Cs2KMoF6 (Fm-3m) / PBEsol+DMFT / largest persistent d-electron local moment in the paramagnet 2.858 Bohr magnetons / instantaneous d-shell moment (maximum over sites) 2.952 Bohr magnetons
N2Zr3 (Immm), (010) surface plane, 9.0 Å thick / HISS / calculated band gap 0.0 eV